First-principles data

Formula	Symmetry	System	Theory	Remark	Result
Fe6GaTl	No. 123	(001) in-plane biaxial strain of -0.75%	PBEsol	-	volume 13 Å³/atom
Ta2TiSi2C5	No. 156	under 15 GPa	SevenNet-0 (machine-learned potential)	-	volume 12 Å³/atom
Ca4Sn3O10	No. 139	-	N12	-	mean electron effective mass 0.35 m_e
Cd3HfRh8	P3m1	-	PBEsol	-	volume 16 Å³/atom
MgHg5Te6	No. 156	+1.5% axial strain in the [11-20] direction	PBEsol+D3(BJ)	-	energy relative to the unstrained cell 1.012 meV/atom; uniaxial stress, positive in tension 0.654 GPa
SnMgSe2	No. 26	using the PbMgSe2 cell parameters	r²SCAN	-	theoretical smallest direct gap 1.893 eV
C24H15F6O8PS8	No. 2	-	SevenNet-l3i5+D3(BJ) (machine-learned potential)	doubtful: the cell isn't fully relaxed	formation energy -0.5 eV/atom
Sr2SiGeH12	R-3m	+2.4% biaxial strain in the (0001) plane	DD-RSH-CAM	-	theoretical band gap 2.5 eV
scheelite strontium tungstate	-	ε = +3% along [110], all other strain components zero	mBJ	-	hole mass (harmonic mean over directions) 3.323 m_e
SrZnS2O8	No. 147	-	HSE06	-	volume 13 Å³/atom
Rb2NiCl5	No. 107	-	PBEsol	-	lowest optical phonon at the zone centre (negative if imaginary) 42.48 cm⁻¹
Au3AgIn2	No. 156	-	PET-OMat-S (machine-learned potential)	-	lowest optical phonon at the zone centre (negative if imaginary) 34.08 cm⁻¹